1. free-standing (111) slab of polar orthorhombic (Pca21) ZrO2 with 5 cation layers, c as the polar axis, biaxial strain of +3%, OH⁻/H⁺ adsorbed on the positive/negative polar surfaces, 1 each per 49 Å²: r2SCAN on r2SCAN+rVV10 geometries (remark: not checked against measurements) surface energy σ (mean of both faces, relative to the equally strained crystal and free H2O at 0 K) 1.10 J/m², energy relative to the bulk monoclinic (P21/c) phase without strain and free H2O at 0 K 430.8 meV per cation, total energy of the uncleaved crystal at matching strain relative to that of undeformed monoclinic bulk (space group P21/c) 98.3 meV per cation, adsorption energy ΔE_ads of H2O on the bare slab, normalized per pair of surface charges added (negative if stabilizing) -1.691 eV
2. unsupported c-HfO2(111) film (P-43m, 4 cation layers), uncovered surfaces, symmetry kept fixed: LDA on r2SCAN+rVV10 geometries (remark: not checked against measurements; keeps its phase only while its symmetry is held) surface energy σ (mean of both faces) 1.42 J/m², relative energy with the bulk monoclinic (P21/c) phase set to zero 619.5 meV per cation, absolute electrostatic potential energy difference between the vacuum regions on either side of the slab 0.05 eV
3. free-standing (010) slab of polar orthorhombic (Pca21) Hf0.5Zr0.5O2 with 6 cation layers, slab with 1 additional O per side in a 27 Å² cell forming surface peroxide, c as the polar axis, Hf planes alternating with Zr planes: r2SCAN+rVV10 (remark: not checked against measurements) surface energy σ (mean of both faces, relative to the crystal and free O2 at 0 K) 2.22 J/m², E_form from bulk monoclinic P21/c and free molecular O2 at 0 K 651.6 meV per cation, ΔE_bulk of the parent phase relative to the m-phase (P21/c) 38.7 meV per cation, ΔE per O added as peroxide (from bare film + O2, ΔE < 0 favourable) 0.028 eV, absolute electrostatic potential energy difference between the vacuum regions on either side of the slab 0.11 eV, change in ionization potential relative to the bare film (from the bulk VBM, averaged over both surfaces) 0.00 eV